formula  space group  theory  result
TiNbSe  P4/nmm  r²SCAN+rVV10  elastic constant (C11) 222 GPa; elastic constant (C12) 75.8 GPa; elastic constant (C13) 29.6 GPa; elastic constant (C33) 62.3 GPa; elastic constant (C44) 27.0 GPa; elastic constant (C66) 87.7 GPa
L12 VPd<sub>3</sub>  -  DFT-r2SCAN  elastic constant (C11) 240 GPa; elastic constant (C12) 148 GPa; elastic constant (C44) 111 GPa